DFT results

Calculations on Mg₂AuCu [P4/mmm, #123] with DFT-PBEsol yield a calculated band gap Eg of 0.0 eV.
Calculations on nickel metasilicate (NiSiO₃) [R3̄, #148] with HSEsol yield an average volume per atom of 8 Å^3/atom.
With DFT-r2SCAN, we obtain for Sr₂Sc₂O₅ [C2/m, #12] (at 2.5 GPa) a cell length a of 11.45 angstrom, a b-axis length of 4.045 angstrom, a c-axis lattice parameter of 6.483 angstrom, a ρ of 4.636 g/cm3, an average nearest-neighbor distance of 2.157 angstrom and a shortest Sr nearest-neighbour distance of 2.440 angstrom.
Calculations on Ti₃RhNi₂ [P4/mmm, #123] with r2SCAN+rVV10 yield a density of states within about 0.2 eV of the Fermi energy of 1.158 states/eV per atom.
Calculations on Sr4Mg2SbAs3 [Cm] with DFT-PBEsol yield a longitudinal wave velocity of the polycrystalline aggregate of 4.188 km s⁻¹, an aggregate shear-wave velocity VS of 2.435 km s⁻¹ and a Debye temperature from elastic constants of 260.8 K.
With HSE06+D3(BJ), we obtain for In₃AlSe₆ [Cm, #8] a formation energy of -0.7 eV per atom.
With DFT-PBEsol, we obtain for LiYSe₂ [P3̄m1, #164] a formation energy of -1.7 eV per atom.
Calculations on WMoRu6 [P-6m2] with PET-MAD-S 1.6 (machine-learned potential) yield an average volume per atom of 14 Å^3/atom.
When Si (phase not stated) is measured, the static permittivity is 12 (77 K). With DFT-r2SCAN, we obtain for silicon (Si) [P4₃2₁2, #96] a static relative permittivity of 19.
Calculations on Ag7Al [Fm-3m] with AM05 yield a density of states within about 0.2 eV of the Fermi energy of 0.227 states/eV per atom.
Calculations on VNi₂Ga₃ [P4/mmm, #123] with DFT-HSE06 yield a density of states within about 0.4 eV of the Fermi energy of 0.332 states/eV per atom.
Calculations on La4NiPt3Si4 [C2] (at 0.5 GPa) with DFT-r2SCAN (remark: without LO-TO splitting) yield a top zone-centre optical mode of 328 cm^-1.